Simulation summary

compound & symmetry & system & functional & remark & shortest Sr–O bond length, q = +2 [angstrom] & magnitude of the Sr displacement from its lattice site for defect charge +2 [angstrom] \\
\hline
HfZrO4 & P-1 & strontium on the zirconium site (SrZr), an ordered alloy & HSE06 hybrid DFT & this charge state isn't settled & 2.24 & 0.12 \\